At the AM05 level, Ti-site Ru in NiAs-type titanium monoselenide (1 in every 18 substituted) (remark: doubtful: it includes the strain energy of another functional's geometry) shows an energy of substitution of 3.2 eV.
According to PET-MAD-S 1.6 (machine-learned potential), W-site Zr in MgWRh2 (P4/mmm) (1 in every 8 substituted) has an energy of substitution of -1.7 eV.
According to PBEsol, Al substituting for Zn in SrMgZn2F8 (Cmmm) (1 in 8) has an energy of substitution of -2.4 eV.
At the HSE06 level, Mn substituting for Ge in Ti5Ge3 (P63/mcm) (1 in 12) shows an energy of substitution of 4.2 eV.
According to MACE-MPA-0+D3(BJ) (machine-learned potential), O-site P (next to 6 Sr) in ordered Ba0.25Sr0.75O (Pm-3m) (1 in every 16 substituted) has an energy of substitution of 5.5 eV.
According to PBEsol, Al-site Be in manganese aluminum (Pm-3m) (1 in every 16 substituted) has an energy of substitution of 0.5 eV.
At the r2SCAN+D3(BJ) level, Sb substituting for S in TiPt2SSe5 (P3m1) (1 in 4) shows an energy of substitution of 0.5 eV.
According to MS-PBEl, S-site As (site 7 of 7) in MgZn6S7 (R3m) (1 in every 21 substituted) (remark: doubtful: it includes the strain energy of another functional's geometry) has an energy of substitution of 3.4 eV.
At the optB86b-vdW level, In-site Tl in CrVO4-type indium(III) phosphate (1 in every 6 substituted) (remark: doubtful: it includes the strain energy of another functional's geometry) shows an energy of substitution of 2.6 eV.
At the HSE06 level, Ba-site Sr (4-fold site) in Ba3YSb3 (C2/c) (1 in every 12 substituted) shows an energy of substitution of 0.2 eV.
At the MS0 level, Ir-site Pt in IrGe4 (P3_121) (1 in every 6 substituted) (remark: doubtful: it includes the strain energy of another functional's geometry) shows an energy of substitution of -0.1 eV.
At the optB88-vdW level, Ni-site Co (8-fold site) in Hf2IrNi3Si4 (P-4m2) (1 in every 12 substituted) (remark: doubtful: it includes the strain energy of another functional's geometry) shows an energy of substitution of -0.2 eV.
According to r2SCAN, C-site P (next to 2 Ta and 4 Ti) in ordered TiTa0.5Nb0.5C2 (Pmmm) (1 in every 16 substituted) has an energy of substitution of 1.4 eV.
At the GAM level, Mn substituting for Mg in MgCu2 (P63/mmc) (1 in 12) (remark: doubtful: it includes the strain energy of another functional's geometry) shows an energy of substitution of 0.1 eV.
At the SevenNet-l3i5 (machine-learned potential) level, S-site P (5-fold site) in RbUCuS3 (Cmcm) (1 in every 18 substituted) shows an energy of substitution of 1.6 eV.
At the r2SCAN level, Nb-site Gd in Mg3Nb6O11 (P-3m1) (1 in every 12 substituted) (remark: doubtful: it includes the strain energy of another functional's geometry) shows an energy of substitution of 0.6 eV.